Sc2AgSn (F-43m) by MACE-MPA-0 (machine-learned potential) → formation energy -0.12 eV per atom
WSi2 (tungsten silicide) (P6/mmm) by PBEsol → formation energy 0.25 eV per atom; vs experimental value: WSi2 (I4/mmm): formation enthalpy -22.2 kcal/mol (298 K)